DFT results

1. Si2H6* → 2 SiH3* on N(CH3)2-precovered Mo(110) (4.5 N(CH3)2/nm²), simulation cell of 1.12 nm² in the surface plane: RPBE//rev-vdW-DF2 (remark: the layer rearranges into a higher form than its reference, and a lower one may exist; only an estimate, as no saddle converged) reverse E_a relative to isolated adsorbed products 3.34 eV
2. RuO4* → RuO3* + O* on Ru(0001) precovered with 7.9 CO/nm², simulation cell of 1.02 nm² in the surface plane: rev-vdW-DF2 (remark: this method missed its lab check on clean surfaces' barriers; the top lies below the separated reactants or products) reverse E_a relative to isolated adsorbed products 1.05 eV, transition-state energy relative to the gas-phase reactant -3.63 eV
3. formation of 2 H* from H2* on the Si-terminated (112) facet of tetragonal MoSi2 initially covered by 9.7 H adatoms per nm², simulation cell of 1.24 nm² in the surface plane: optB88-vdW//rev-vdW-DF2 (remark: the same calculation in rev-vdW-DF2 missed its lab check on clean surfaces' barriers; the surface itself rearranges; the barrier may be too high, as the path starts above the reactants' lowest state; the layer rearranges into a higher form than its reference, and a lower one may exist; DFT didn't follow the whole path) reverse E_a relative to isolated adsorbed products 1.21 eV
4. dissociation of adsorbed H2 into 2 adsorbed H atoms on Ir(111) at an EtCp coverage of 2.5 nm⁻², simulation cell of 1.61 nm² in the surface plane: r²SCAN+rVV10//rev-vdW-DF2 (remark: the same calculation in rev-vdW-DF2 missed its lab check on clean surfaces' barriers; the saddle is mainly another motion than the bond's breaking) reverse E_a relative to isolated adsorbed products 1.36 eV, transition-state energy relative to the gas-phase reactant 0.23 eV
5. the reaction N2* → 2 N* on Si-terminated CoSi2(111) precovered with 16.1 Si per nm², 1.12 nm² cell: r²SCAN+rVV10//rev-vdW-DF2 (remark: the same calculation in rev-vdW-DF2 missed its lab check on clean surfaces' barriers; the surface itself rearranges; the products may have a lower form, or attract) reverse E_a relative to isolated adsorbed products 1.24 eV
6. fragmentation of adsorbed Si2H6 into adsorbed SiH3SiH2 and one hydrogen adatom on the Si-terminated (111) face of C54 TiSi2 precovered with bromine at an areal density of 8.8 atoms/nm², simulation cell of 1.36 nm² in the surface plane: rev-vdW-DF2 (remark: this method missed its lab check on clean surfaces' barriers; the surface itself rearranges; the layer rearranges into a higher form than its reference, and a lower one may exist; an adsorbed state may be short-lived; the layer has a lower arrangement that the search missed; the search may have missed a lower arrangement of the layer; may include a further rebuilding of the surface; the layer is metastable) reverse E_a relative to isolated adsorbed products 1.25 eV
7. reaction Co(cyclo[CCHCHCHCH])* → Co* + cyclo[CCHCHCHCH]* on Co/Si-terminated CoSi(100) precovered with 15.4 Si per nm², simulation cell of 1.17 nm² in the surface plane: RPBE//rev-vdW-DF2 (remark: the surface itself rearranges; the layer rearranges into a higher form than its reference, and a lower one may exist; the barrier may be too high, as the path starts above the reactants' lowest state; the saddle has no imaginary mode on a rigid slab) reverse E_a relative to isolated adsorbed products 2.10 eV